the aqueous cleavage of the Si-N bond of Si(NH2)2(OH)-N(SiH3)2 (a cluster model of silicon nitride) by HF2⁻ (3 further explicit waters, etchant at 1 mol/L, associative path) was studied in ωB97M-V/SMD//B3LYP-D4 (remark: this method missed its lab check; probably overstates the barrier, as another protonated group would leave first; ωB97M-V's Si-N barriers are far below those from measured etch rates), where its overall free-energy barrier ΔG‡ (25 °C, largest climb from the reactants or any earlier minimum) equals 61.4 kJ mol⁻¹, its log10 of the per-bond transition state theory rate in s⁻¹ at 25 °C in 1 M etchant equals 2.0 and its log_10 of the second-order transition-state theory rate constant per bond in M⁻¹ s⁻¹ (25 °C, dilute limit) equals 5.0. Within PBE0-D3(BJ)/SMD//B3LYP-D4, Ge–H bond scission by OH⁻(aq) in the GeH(GeH3)(OH)-H cluster model of germanium (3 extra explicit H2O, [etchant] = 1 M, associative alternative to the lowest pathway found) (remark: this method missed its lab check; ωB97M-V's barriers for Ge and SiGe are far above those from measured etch rates) is found to have an overall free-energy barrier ΔG‡ (25 °C, largest climb from the reactants or any earlier minimum) of 108.2 kJ mol⁻¹. Within ωB97M-V/C-PCM//B3LYP-D4, Si–C bond cleavage in the SiC or SiCO cluster model Si(OH)3-CH2SiH3 by F⁻ in aqueous solution (plus 2 explicit H2O, etchant conc. 1 M, proceeding associatively) (remark: this method missed its lab check) is found to have an overall free-energy barrier ΔG‡ (25 °C, largest climb from the reactants or any earlier minimum) of 116.3 kJ mol⁻¹ and a log10 of the per-bond transition state theory rate in s⁻¹ at 25 °C in 1 M etchant of -7.6. the aqueous cleavage of the Ge-N bond of Ge(OH)3-NHGeH3 (a cluster model of germanium oxynitride) by HF2⁻ (3 extra explicit H2O, [etchant] = 1 M, associative alternative to the lowest pathway found) was studied in LC-ωPBE-D3(BJ)/SMD//B3LYP-D4 (remark: this method missed its lab check), where its overall free-energy barrier ΔG‡ (25 °C, largest climb from the reactants or any earlier minimum) equals 35.5 kJ mol⁻¹. Within r²SCAN-D4/SMD//B3LYP-D4, the NH3-assisted aqueous-phase reaction GeH2(GeH3)-GeH3 + H2O (Ge–Ge cleavage, Ge cluster model) (explicit solvation by 3 extra waters, 1 molar etchant, direct channel, not via an adduct) (remark: this method missed its lab check; ωB97M-V's barriers for Ge and SiGe are far above those from measured etch rates) is found to have an overall free-energy barrier ΔG‡ (25 °C, largest climb from the reactants or any earlier minimum) of 129.1 kJ mol⁻¹ and a log10 of the per-bond transition state theory rate in s⁻¹ at 25 °C in 1 M etchant of -9.8. Within ωB97M-V/SMD//B3LYP-D4, Al–O bond cleavage in AlF2(H2O)-OAl(OH)2(H2O) (a cluster model of Al2O3) by OH⁻ in aqueous solution (reactants plus 3 explicit H2O, etchant conc. 1 M, hydrolysis route) (remark: this method missed its lab check; the metal has fewer neighbors than in many solids, so may react far more easily than its film; the metal may hold too few waters; ωB97M-V's barriers on metals are below measured ones; forms with a further bridge, which can be much lower, were left out) is found to have an overall free-energy barrier ΔG‡ (25 °C, largest climb from the reactants or any earlier minimum) of 18.6 kJ mol⁻¹ and a log10 of the per-bond transition state theory rate in s⁻¹ at 25 °C in 1 M etchant of 9.5. Within ωB97M-V/C-PCM//B3LYP-D4, the cleavage of the Ge–Ge bond in GeH2F-GeH3 (Ge cluster model) by F⁻ in aqueous solution (explicit solvation by 3 extra waters, 1 molar etchant, direct channel, not via an adduct) (remark: this method missed its lab check; ωB97M-V's barriers for Ge and SiGe are far above those from measured etch rates) is found to have an overall free-energy barrier ΔG‡ (25 °C, largest climb from the reactants or any earlier minimum) of 112.7 kJ mol⁻¹ and a log10 of the per-bond transition state theory rate in s⁻¹ at 25 °C in 1 M etchant of -7.0. Within ωB97M-V/C-PCM//B3LYP-D4, Si-O bond breaking by the HF/H3O⁺ pair in the water-solvated Si(CH3)(OH)2-OH cluster model of a low-dielectric-constant organosilicate (reactants plus 3 explicit H2O, preformed etchant complex conc. 1 M, associative mechanism) (remark: this method missed its lab check) is found to have an overall free-energy barrier ΔG‡ (25 °C, largest climb from the reactants or any earlier minimum) of 68.6 kJ mol⁻¹ and a log10 of the pseudo-first-order Eyring rate constant per bond in s⁻¹ at 25 °C and 1 mol/L preassociated etchant of 0.8.